Simulation summary

crystal  symmetry  method  a [Å]  unit-cell parameter b [Å]  cell length c [Å]  cell angle beta (conventional cell) [°]
CoBi$_{2}$MnO$_{6}$  C2/c, No. 15  PBE+U  9.628  5.500  9.744  108.1